Formula	System	Method	Remark	Layer-9-to-layer-3 segregation energy, counting atomic layers (negative means favourable) [eV]	ΔE_seg, 9th → 5th atomic layer (< 0 if favourable) [eV]	Segregation energy E(atomic layer 7) − E(atomic layer 9) [eV]
clean GaAs(001)-c(4×4)β, strained by −3.0% in its plane	neutral Al atom on Ga's site, 1.20 nm² surface cell	r2SCAN+rVV10	this method missed its lab check	0.02	-0.01	0.00